DFT results

Bi replacing Ge (Bi_{Ge}) in CuTiGe (space group I4/mmm, no. 139) (1 in 18) was studied in r2SCAN, where its lattice constant a equals 3.653 Å, its lattice constant c equals 13.20 Å, its mean distance from the doped site to its 9 nearest neighbours equals 2.713 Å and its change in volume per atom equals 1.542 %. a (110)-oriented MnFe₃Ni surface (space group I4mm, no. 107) (9.8 Å film) was studied in PBEsol (remark: doubtful), where its work function equals 4.88 eV. InGa2Al2B3P8 (space group P2) was studied in MACE-MPA-0 (machine-learned potential), where its shear modulus (Hill average) equals 40.16 GPa, its Young's modulus (Hill average) equals 104.1 GPa, its highest zone-centre vibration of the computed cell equals 503.0 cm⁻¹, its energy of mixing from Ga3Al2B3P8 and In3Al2B3P8 in the P222 structure equals 1.889 meV/atom, its Poisson's ratio (Hill average) equals 0.296 and its Vickers hardness (empirical estimate) equals 6.065 GPa. Hf replacing Sc (Hf_{Sc}) in monoclinic wolframite scandium orthoniobate (1 in 4) was studied in PBEsol+DMFT, where its largest lasting moment of a d shell in the paramagnet equals 0.820 μB and its largest instantaneous moment of a d shell equals 1.494 μB.